## Ga$_2$TiHfSb$_2$ (Imma, #74)
WC results
remark: doubtful: it includes the strain energy of another functional's geometry
formation energy referenced to the P4/nmm phases of TiGaSb and HfGaSb: 14.64 meV per atom